DFT results

[LDA + Kubo-Greenwood on PBEsol geometries] TaSi2 (#180), random substitution of tantalum by silicon, Ta-site fraction 37%, overall site fraction 12.2/100, no phonons, direction-averaged (remark: not checked against measurements; the lattice partly rebuilt itself on relaxing): residual electrical resistivity = 164 uOhm cm, concentration-normalised residual resistivity of the defects = 13 μΩ cm per % of sites
[LAK on r²SCAN geometries] amorphous oxide of In and Ga in the atomic ratio 1:1, O atom (bonded to 1 In and 2 Ga; 2.90 Å from the defect) at an O vacancy (charge 0; the missing O was bonded to 1 In and 2 Ga; nearest metals Ga at 1.4 Å, Ga at 1.6 Å, In at 2.6 Å, In at 3.8 Å and In at 3.9 Å) (remark: such values missed their lab check; a learned potential made the glass): ¹⁷O C_Q = 4.35 MHz
[ωB97M-V//ωB97X-D3(BJ)] the gas-phase ligand exchange Ni(CH2CHCH2)Cp + SiH2Cl2 → NiCpCl + SiH2ClCH2CHCH2 (remark: not checked against measurements): enthalpy change from reactants to products at 298 K = 10.2 kJ mol⁻¹, ΔG_rxn (100 °C, 1 bar) = -2.0 kJ mol⁻¹, ΔG_rxn (200 °C, 1 bar) = -4.3 kJ mol⁻¹, ΔG_rxn (300 °C, 1 bar) = -6.4 kJ mol⁻¹, ΔG_rxn (400 °C, 1 bar) = -8.3 kJ mol⁻¹
[HSE06] wurtzite Al0.75Sc0.25N alloyed with Lu at 12.5% of the cation sites, stress-free, Al30Sc12Lu6N48 SQS supercell, one configuration (remark: the same calculation in r2SCAN+rVV10 missed its lab check): high-frequency dielectric constant perpendicular to the c axis = 4.81, ε∞ parallel to c = 5.05
[harmonic transition-state theory on r²SCAN+rVV10//rev-vdW-DF2] dissociation step *Al(CH3)3Br → *Al(CH3)2Br + *CH3 on the (110) facet of W (remark: the same calculation in rev-vdW-DF2 missed its lab check on barriers; a bond is so stretched that an adsorbate may be little more than its pieces; a reactant or product has no intact minimum): log10 kf(200 °C) in s⁻¹ = 12.5, log10 kf(300 °C) in s⁻¹ = 12.5, log10 kf(400 °C) in s⁻¹ = 12.6
[HSE06] O-vacancy defect near the interface of an amorphous SiO2 film on amorphous InGaZnO4, interface 2, depth 0.7 Å into a-InGaZnO4, CN(In) = 1, CN(Si) = 1, CN(Zn) = 1, Fermi energy at the a-InGaZnO4 VBM, molecular O2 as reference (remark: one site in one model; a lower structure may be missing; not checked against measurements): ΔHf (q = +2) = -1.54 eV
[r²SCAN] WSi2 (#139), In incorporated on the Si sublattice: QTAIM atomic charge q(In) = 0.29 e, In magnetic moment = 0.0 μ_B, defect relaxation volume = 9.2 Å³, minimum In-Si distance = 2.65 Å, minimum In-W distance = 2.67 Å
[B2GP-PLYP-D3(BJ)//ωB97X-D3(BJ)] loss of Br⁻ from AlCl2Br on gas-phase electron attachment to leave neutral AlCl2 (remark: not checked against measurements): thermochemical threshold at 0 K = 0.96 eV
[transition-state theory on rev-vdW-DF2//r²SCAN+rVV10] amorphous MoO3 surface bearing 4.1 OH groups per square nanometer, a model of the native oxide on Mo metal, reaction Mo(cht)(CO)3 → Mo(cht)(CO)2* + CO (Mo(cht)(CO)3 = tricarbonyl(cycloheptatriene)molybdenum), at a gas pressure of 10 Pa, in a 1.46 nm² simulation cell (remark: this method missed its lab check on sticking probabilities; an electron probably moves on adsorption; an upper limit; from a constrained structure, not a true saddle; one patch of a glass that a learned potential made; with estimated vibrations): log10 of the site-normalized net reaction rate in s⁻¹ at 150 °C, with competing channels neglected = -1.0, log10 of the site-normalized net reaction rate in s⁻¹ at 250 °C, with competing channels neglected = -0.6, log10 of the site-normalized net reaction rate in s⁻¹ at 350 °C, with competing channels neglected = -0.4, log10 of the site-normalized net reaction rate in s⁻¹ at 450 °C, with competing channels neglected = -0.2
[r²SCAN+rVV10] HF/AlN(10-10) (9.7 molecules nm⁻² adsorbed on the clean surface), simulation cell with a 0.93 nm² cross-section parallel to the surface (remark: a rebuilt layer, which a real surface needn't reach; from a provisional projection): back-bond strength as mean ICOHP before modification, Al–N bonds that stay intact at surface Al bonding to 1 added F = -6.19 eV, bond-averaged ICOHP for intact back bonds from surface Al with 1 added F to neighboring N, after modification = -5.67 eV
[HSE06] SiO2/4H-SiC stack with (0001) and (000-1) interfaces, O atom (bonded to 2 Si at 1.61 to 1.62 Å with an angle of 165°; 2.9 Å from the defect's centre; 2.5 Å into the amorphous SiO2 from the interface at the Si face (0001) of 4H-SiC) at a Si dangling bond (backed by three C) with added F (charge 0; 0.1 Å into the 4H-SiC from the interface at the Si face (0001) of 4H-SiC) in a stack (remark: one small model of the interface): oxygen partial atomic charge (IAO scheme, ground state) = -0.91 e
[transition-state theory on optB88-vdW//r²SCAN+rVV10] amorphous HfO2 with 6.7 OH/nm², reaction MoCl5 → MoCl4* + Cl* at a full inhibitor layer of (dimethylamino)trimethylsilane (bound by SiMe3(NMe2) + H* → SiC3H9* + C2H7N; 2.5 per nm²), less one molecule per cell,, at a gas pressure of 10 Pa, in a 1.19 nm² simulation cell (remark: not checked against measurements; one patch of a glass that a learned potential made; the product can fall back, so it assumes a further step that takes 1 s; with estimated vibrations): log10 of the site-normalized net reaction rate in s⁻¹ at 250 °C, with competing channels neglected = -8.7, log10 of the site-normalized net reaction rate in s⁻¹ at 400 °C, with competing channels neglected = -6.7, log10 of the site-normalized net reaction rate in s⁻¹ at 550 °C, with competing channels neglected = -7.6